Computed values

Crystal & Symmetry & Functional & Result \\
\hline
Rb$_2$MnTe$_2$ & Ibam, #72 & r²SCAN+rVV10 & occupation n_4p per Rb atom 6.0; barycentre of the filled part of the Rb 4p band referenced to the valence band edge E$_v$ -11.07 eV; occupation n_3d per Mn atom 5.4; barycentre of the filled part of the Mn 3d band referenced to the valence band edge E$_v$ -2.54 eV; occupation n_5s per Te atom 1.8; barycentre of the filled part of the Te 5s band referenced to the valence band edge E$_v$ -9.81 eV \\
C$_{13}$H$_{12}$Cl$_2$O$_5$ & P2$_1$, #4 & r²SCAN+rVV10 & CBM effective mass 4.80 m_e \\
HfZrTiNi$_3$PdAs$_4$ & Pm, #6 & DFT-r2SCAN & maximum ρλ over the transport axes 160 ×10⁻¹⁶ Ω m² \\
LaCo$_6$Si$_6$ & P6/mmm, #191 & DFT-r2SCAN & mean Bader effective charge Q$_B$ of La 1.24 e; mean Bader effective charge Q$_B$ of Co -0.33 e; mean Bader effective charge Q$_B$ of Si 0.12 e \\
Hf$_3$Ir$_2$Zn & Cmmm, #65 & DFT-r2SCAN & mean Bader effective charge Q$_B$ of Hf 1.60 e; mean Bader effective charge Q$_B$ of Ir -2.04 e; mean Bader effective charge Q$_B$ of Zn -0.73 e \\
HgBi$_2$ & P$\bar{3}$m1, #164 & r²SCAN+rVV10 & E$_f$ 0.06 eV per atom \\
calcium selenite (CaSeO$_3$) & P2$_1$/c, #14 & r²SCAN+rVV10 & mean Bader effective charge Q$_B$ of Ca 1.64 e; mean Bader effective charge Q$_B$ of Se 2.06 e; mean Bader effective charge Q$_B$ of O -1.23 e \\
Tl3Np3GeS8 & R-3m & r²SCAN+rVV10 & E$_f$ -1.23 eV per atom \\